Compound & Space group & System & Method & Remark & Result \\
\hline
parallel bilayer of boron phosphide on MoS2 sliding from AbA Bc to AbA Ca stacking & - & stacking listed bottom to top, anions in uppercase, layers strained to a common in-plane lattice constant & LDA & not checked against measurements & lattice constant 3.152 Å \\
pseudomorphic Zn film on TiN(111), with the next N layer fully replaced by O & - & - & r2SCAN+rVV10 & this method missed its lab check on wetting; an idealized termination & energy per atom to add monolayer 1 from the unstrained bulk metal (negative if it wets) 0.38 eV; energy per atom to add monolayer 2 from the unstrained bulk metal 0.19 eV; energy per atom to add monolayer 3 from the unstrained bulk metal 0.10 eV; change in surface energy from the first monolayer, against the bulk metal 0.80 J/m²; binding energy per atom of the first monolayer against free atoms (positive if bound) 1.30 eV \\
intact O₂ molecule in the interstitial space of amorphous In–Ga–Zn oxide (In/Ga/Zn = 2/1/3) & - & at a site beside a void where it rests at charge 0 as a triplet O2 molecule, with O bonded to Zn at 2.39 Å, and O bonded to Zn at 2.20 Å, Zn at 2.35 Å & HSE06 & a learned potential made the glass; not checked against measurements, and a related check on crystals missed; one site in one model & transition level below conduction band (0/-2) 0.69 eV; transition level below conduction band (0/-1) 0.66 eV; transition level below conduction band (-1/-2) 0.73 eV \\
amorphous In-Ga-Zn oxide (In:Ga:Zn = 2:1:1) & - & In atom (bonded to 6 O at 2.16 to 2.26 Å), defect-free, quenched sample 2 & HSE06 on r2SCAN geometries & such values missed their lab check, which had only other elements; a learned potential made the glass & quadrupole coupling C_Q of ¹¹⁵In 79 MHz \\
Ga₂S₃ analogue of monolayer α-In₂Se₃ & - & at +1% biaxial strain, in a form that is polar, but stacked as AbBaC, on the polar form's lattice & LDA & not checked against measurements & energy relative to the polar form 6.86 meV per 5-atom cell \\
α-quartz germania & P3₁21 & V_Ge-F_O associate, energetically preferred configuration in each charge state & DD-r2SCAN & not checked against measurements & lowest principal value of the elastic dipole (positive if it expands the crystal) (charge -1, Fermi level at the valence band top) -12.0 eV; middle principal value of the elastic dipole (positive if it expands the crystal) (charge -1, Fermi level at the valence band top) -1.5 eV; highest principal value of the elastic dipole (positive if it expands the crystal) (charge -1, Fermi level at the valence band top) 4.5 eV \\
rutile TiO2 with 1 Sn for Ti in 8 formula units & - & (110) film clamped to the lattice of RuO2, space group Cm, the ideal rutile cell's axes a ≤ b & PBEsol & not checked against measurements; functionals disagree on whether it's polar; the cell is polar, so this may be a frozen ferroelectric's response; undoped rutile TiO2 comes out much too soft; includes local shifts around the defects & ionic polarization from formal charges 2.9 μC/cm² \\
non-crystalline HfO₂ with 6.7 surface OH groups per square nanometer & - & dichlorobis(cyclopentadienyl)hafnium adsorbed on a full inhibitor layer of (dimethylamino)trimethylsilane (bound by SiMe3(NMe2) + H* → SiC3H9* + C2H7N; 2.5 per nm²), simulation cell cross-section 1.19 nm² & r2SCAN+rVV10 & not checked against measurements; one patch of a glass that a learned potential made & molecular adsorption energy (negative if bound) -0.79 eV \\
Ge-H bond cleavage in Ge(SiH₃)F₂-H (SiGe cluster model) by aqueous OH⁻ & - & associative pathway, 3 additional explicit waters, etchant concentration 1 mol/L & ωB97M-V/SMD//B3LYP-D4 & this method missed its lab check & electronic energy of the first intermediate relative to the separated reactants (adduct) -123.7 kJ/mol; electronic energy of the second intermediate relative to the separated reactants (with the bond broken and a new group on the center) 13.4 kJ/mol; electronic energy of the third transition state relative to the separated reactants (H transfer) 18.2 kJ/mol; electronic energy of the product complex relative to the separated reactants -126.6 kJ/mol \\
atomic O adsorbed on Ir(111) precovered with 5.0 O per nm² & - & 1.61 nm² cell & optB88-vdW//rev-vdW-DF2 & the same calculation in rev-vdW-DF2 missed its lab check on clean surfaces & formation energy (against H2O(g) and H2(g)) 0.73 eV \\
gaseous C6H4 (SMILES c1ccccc#1) & - & - & ωB97M-V//ωB97X-D3(BJ) & not checked against measurements & adiabatic ionization energy 9.37 eV \\
an isolated pair of neutral Al and Fe atoms & - & lowest electronic state found & scalar-relativistic r2SCAN & - & highest occupied orbital energy (1.6 Å apart) -3.96 eV; highest occupied orbital energy (1.8 Å apart) -3.89 eV; highest occupied orbital energy (2 Å apart) -4.06 eV; highest occupied orbital energy (2.2 Å apart) -4.23 eV \\
clean (0001) surface of β-Si₃N₄ & - & C atom (in CH3; bonded to 3 H, and to Si of the surface; one of 2 alike) of reacted AlMe2Cl (split into Al (on N), 2 × CH3 (on Si) and Cl (on Si)), coverage 0.67 × 10¹⁴ cm⁻² & r2SCAN on r2SCAN+rVV10 geometries & the surface is metastable, as it has a lower form; other products may be lower & Bader charge of C (ground state) -0.77 e; Bader charge of C (with the core hole, counting its charge) -1.40 e; adsorbate's gain of Bader electrons with the core hole (which overstates the charge transfer) 0.25 \\
molybdenum (100) surface, bare before adsorption, with 2.5 × 10¹⁴ S atoms/cm² adsorbed & - & removal of one surface atom as Mo(g), 0.79 nm^2 surface supercell & RPBE//r2SCAN+rVV10 & not checked against measurements; an upper bound; r2SCAN+rVV10's magnetism here may be an artefact & removal energy (at the easiest site found, with any ligands taken from the surface) 6.16 eV \\
the aqueous cleavage of the Si-O bond of Si(CH2SiH3)(OH)2-OSiH3 (a cluster model of a low-k film or a silane's monolayer) by H3PO4 & - & 3 further explicit waters, etchant at 1 mol/L, associative path & LC-ωPBE-D3(BJ)/SMD//B3LYP-D4 & this method missed its lab check & Gibbs energy of the reactant complex relative to the separated reactants (25 °C) 16.0 kJ/mol; Gibbs energy of the first transition state relative to the separated reactants (Si-O forms, 25 °C) 65.1 kJ/mol; Gibbs energy of the first intermediate relative to the separated reactants (adduct, 25 °C) 60.4 kJ/mol; Gibbs energy of the second transition state relative to the separated reactants (H transfer, 25 °C) 63.6 kJ/mol; Gibbs energy of the second intermediate relative to the separated reactants (adduct, 25 °C) 64.7 kJ/mol; Gibbs energy of the third transition state relative to the separated reactants (Si-O breaks and 2 H transfers, 25 °C) 82.5 kJ/mol \\
NH₃* -> NH₂* + H* on RhSi(011) with the MnP structure, Si-terminated, in the b < a < c setting & - & - & RPBE//rev-vdW-DF2 & not checked against measurements & reaction energy (each species adsorbed separately) -0.06 eV \\
reaction TiCpCl3* + Al(CH3)3* → Al(CH3)3Cl* + TiCpCl2* on Al-terminated Al3Ti(110) & - & - & harmonic transition-state theory on r2SCAN+rVV10//rev-vdW-DF2 & the same calculation in rev-vdW-DF2 missed its lab check on barriers; may include the slab's own magnetism; only an estimate, as no saddle converged & log10 of the forward rate constant in s⁻¹ (200 °C, per site at unit coverages) 4.8; log10 of the forward rate constant in s⁻¹ (300 °C, per site at unit coverages) 6.2; log10 of the forward rate constant in s⁻¹ (400 °C, per site at unit coverages) 7.1; log10 of the backward rate constant in s⁻¹ (300 °C, per site at unit coverages) 1.9 \\
cobalt & P6₃/mmc & (0001) cleavage through a layer of substitutional Cu on Co sites, copper sheet concentration 4.78/nm², equivalent to 1 in every 4 primitive planar cells, neutral supercell, split at an interlayer distance of 1.98 Å & RPBE on rescaled PBEsol geometries & the same calculation in PBEsol missed its lab check & change in the relaxed work of separation per Cu atom (its segregation energy from the crystal to the new surface, negative if it embrittles) -0.40 eV; relative change in the relaxed work of separation (from the pure crystal's) -7.6 % \\
gas-phase dissociative ionization e⁻ + BBr3(py) → BBr3 + pyridine⁺ + 2 e⁻ & - & py: pyridine & B2GP-PLYP-D3(BJ)//ωB97X-D3(BJ) & not checked against measurements & thermochemical threshold energy at 0 K 10.40 eV \\
Σ3 (111)[1-10] symmetric tilt grain boundary in CsCl-type NiAl & - & - & r2SCAN + Landauer transport & this method missed its lab check on pure metals' clean boundaries & specific resistance 0.700 fΩ m²; mean electron reflection probability 43.1 %; Landauer conductance per area 0.6146 ×10¹⁵ S/m² \\
adsorbed palladium cluster of 6 atoms on single-layer MoS₂ & - & unreacted adsorbed state & r2SCAN+rVV10 & this method missed its lab check & energy of the heaped or upright form less the flat-lying form 0.09 eV \\
a 4-atom Cu cluster on bare Ge(100), with buckled dimers (p(2×2)) & - & lowest flat-lying form & r2SCAN+rVV10 & - & shortest Cu-Cu distance within the cluster 2.39 Å; shortest distance to a surface Ge atom 2.42 Å; net Bader charge on the cluster 0.42 e; net Hirshfeld spin moment on the cluster 0.0 μB; adhesion energy against the free cluster frozen in this shape (positive if bound) 7.04 eV \\
the gas-phase reaction Ge(iBu)Cl3 → GeHCl3 + Me2C=CH2 & - & - & CCSD(T)//PBE0-D3(BJ) & not checked against measurements & activation enthalpy at 298 K (one step) 311.3 kJ/mol \\
Si(100)-(2×1):H with one H per dimer atom & - & etch step (*Si)2(*SiH)CH + HCl(g) → (*Si)(*SiH)CH2 + *SiCl (HCl breaking the C-Si back bond; C in place of the reacting Si atom), supercell cross-section 1.18 nm² & transition-state theory on rev-vdW-DF2//r2SCAN+rVV10 & r2SCAN+rVV10 missed its lab check on barriers & log10 of the rate of crossing the barrier in s⁻¹ (from the gas at 1 Torr, per free site, 25 °C) -13.3; log10 of the rate of crossing the barrier in s⁻¹ (from the gas at 1 Torr, per free site, 250 °C) -6.3; log10 of the rate of crossing the barrier in s⁻¹ (from the gas at 1 Torr, per free site, 600 °C) -2.5; log10 of the rate constant of crossing the barrier in s⁻¹ (from the adsorbed state, 25 °C) -7.6; log10 of the rate constant of crossing the barrier in s⁻¹ (from the adsorbed state, 250 °C) 0.8 \\